DFT results

formula; space group; system; functional; result
Pt7Pd; Fm-3m; +2.25% biaxial strain in the (001) plane; EAM (force field); "E_strained − E_unstrained 9.781 meV per atom; mean biaxial stress (tension positive) 4.322 GPa"
triclinic C4N5Se3; P-1; under biaxial strain of -2% in the (001) plane; rVV10; "E_strained − E_unstrained 2.320 meV per atom; mean biaxial stress (tension positive) -1.418 GPa"
tetragonal ordered Hg0.4Zn0.6Te; I-4m2; under biaxial strain of +3% in the (001) plane; DFT (r2SCAN); "E_strained − E_unstrained 8.531 meV per atom; mean biaxial stress (tension positive) 1.440 GPa"
antiperovskite Ti3AlN; -; under biaxial strain of +1.5% in the (111) plane; SCAN+rVV10; "E_strained − E_unstrained 5.302 meV per atom; mean biaxial stress (tension positive) 3.543 GPa"
monoclinic Hf3Ti2S5Se5; Cm; under biaxial strain of -1% in the (010) plane; rVV10; "E_strained − E_unstrained 1.310 meV per atom; mean biaxial stress (tension positive) -0.906 GPa"
trigonal BaRhSO6; P312; +1.5% [0001]/[11-20] shear strain; PET-OMat-S (machine-learned potential); "E_strained − E_unstrained 0.256 meV per atom; shear stress 0.430 GPa"
monoclinic CdSnAsSb; Cc; -1% uniaxial strain parallel to [001]; DFT (r2SCAN); "E_strained − E_unstrained 0.646 meV per atom; uniaxial tensile stress (negative in compression) -0.615 GPa"
rhombohedral MgCoNi3O8; R-3m; +3% (11-20) biaxial strain, out-of-plane dimension fixed; PET-OMAD-S (machine-learned potential); "E_strained − E_unstrained 13.74 meV per atom; mean biaxial stress (tension positive) 6.814 GPa"